DFT results

At the r²SCAN level, Pr2Pt2In [P4/mbm, tetragonal] shows a volume of 24.2 Å3/atom.